Simulation summary

A carbon-for-oxygen substitution (C<sub>O</sub>) in monoclinic hafnium(IV) oxide (charge -1, spin 1/2, on the O site with 4 Hf at a mean 2.20 Å, about C1 symmetry, nucleus: O with 3 Hf at 2.04 to 2.15 Å, 2.91 Å from the atom with the most spin) was studied in HSE06 (remark: this charge is never the stable one), where its isotropic hyperfine parameter a for ¹⁷O equals -8.53 MHz, its anisotropic ¹⁷O hyperfine coupling constant b (A∥ = a + 2b) equals -4.13 MHz, its ¹⁷O C<sub>Q</sub> equals -0.76 MHz, its η equals 0.71, its site spin magnetisation (Voronoi-cell integration) equals 0.027 electrons and its site-projected net spin of s character (PAW sphere) equals 0.001 electrons.
Within HSE06, an oxygen-site vacancy paired with a hydrogen interstitial (V<sub>O</sub>–H<sub>i</sub>) in quartz (silicon(IV) oxide) [P3<sub>2</sub>21, #154] (charge 0, spin 1/2, about C1 symmetry, nucleus: O with 2 Si at 1.62 to 1.64 Å, 1.64 Å from the atom with the most spin) (remark: this charge is never the stable one) is found to have an isotropic hyperfine parameter a for ¹⁷O of -50.0 MHz, an anisotropic ¹⁷O hyperfine coupling constant b (A∥ = a + 2b) of -12.0 MHz, a ¹⁷O C<sub>Q</sub> of -4.73 MHz, a η of 0.47, a site spin magnetisation (Voronoi-cell integration) of 0.071 electrons and a site-projected net spin of s character (PAW sphere) of 0.006 electrons.